formula  theory  remark  Δ_rE for separately adsorbed species [eV]
the reaction SiCl2F2* → SiClF2* + Cl* on Si-terminated TaSi2(10-12)  optB88-vdW//rev-vdW-DF2  not checked against measurements  -0.84
dissociation of adsorbed Ti(NH3) into adsorbed Ti and adsorbed NH3 on the mixed N/Ti-terminated TiN(100) surface  r2SCAN+rVV10//rev-vdW-DF2  this method puts whole depositions too far uphill  0.25